Computed values

r2SCAN run on HfVSi (I4/mmm) finished: average volume per atom = 15.9 Å³ per atom
r2SCAN run on GaAlS3 (Cc, No. 9) finished: hole effective mass at 9 degrees from the crystallographic c direction = 0.68 mₑ, hole mass 9° off the bc-plane normal = 4.8 mₑ, m_h* along b = 8.6 mₑ
HSE06 run on TlAgScBr6 (C2, No. 5) finished: magnitude of the largest Ag magnetic moment within atomic spheres = 0.29 μB, magnitude of the largest Br magnetic moment within atomic spheres = 0.14 μB
r2SCAN run on Sr4CuSn8 (Pmm2, No. 25) finished: ρ × λ (worst axis) = 68.9 ×10⁻¹⁶ Ω m²
r2SCAN run on Rb3Ca(AsO4)2 (C2/m) finished: magnetic moment = 0.07 μ_B/atom
r2SCAN run on Pd2Ga (P63/mmc, No. 194) (remark: metallic, and in good metals electrons carry most of the heat) finished: bulk/shear modulus ratio = 6.01, longitudinal sound velocity = 4.41 km s⁻¹, shear wave velocity = 1.63 km s⁻¹, average acoustic velocity = 1.85 km s⁻¹, Debye characteristic temperature = 225 K, glass limit of κ_lat = 0.71 W m-1 K-1
r2SCAN+U run on Rb3UF7 (Cm, No. 8) finished: U spin moment magnitude (with SOC) = 1.58 μB, total spin moment M_spin with spin–orbit coupling (SOC) = 1.90 μB per formula unit
r2SCAN run on CmSiO4 (I41/amd) finished: magnitude of the Cm spin magnetic moment with spin-orbit coupling = 5.77 μB, total spin moment M_spin with spin–orbit coupling (SOC) = 5.82 μB per formula unit
r2SCAN run on NbMn4P2 (P42/mnm) finished: calculated E_g = 0.00 eV
r2SCAN run on AgMgAsO4 (I-4, No. 82) finished: average volume per atom = 15.5 Å³ per atom
r2SCAN+U+rVV10 run on InCrSbF6 (P1, No. 1) finished: formation energy = -2.35 eV/atom
r2SCAN+rVV10 run on lizardite Mg3Si2O5(OH)4 (P63cm, No. 185) finished: average Mg Bader charge = 1.76 e, average H Bader charge = 0.58 e, average Si Bader charge = 3.33 e, average O Bader charge = -1.59 e
r2SCAN+U run on MnSn2SbO8 (Cmmm, No. 65) finished: Mn 3d PDOS per atom integrated over occupied states = 4.8, occupied Mn 3d band centre relative to the VBM = -3.87 eV, Sn 5s PDOS per atom integrated over occupied states = 0.6, occupied Sn 5s band centre relative to the VBM = -7.66 eV, Sn 5p PDOS per atom integrated over occupied states = 0.9, occupied Sn 5p band centre relative to the VBM = -5.07 eV
r2SCAN run on Sr2Ru2O7 (Fd-3m, No. 227) finished: partial DOS of Sr 4d states at E_F per eV and Sr atom = 0.053, partial DOS of Ru 4d states at E_F per eV and Ru atom = 0.33, partial DOS of O 2p states at E_F per eV and O atom = 0.22
r2SCAN run on monoclinic Li2ZrF6 (P21/c, No. 14) finished: formation energy = -3.69 eV/atom
r2SCAN+rVV10 run on CsFeTiSe3 (P21/m, No. 11) finished: formation energy = -1.14 eV/atom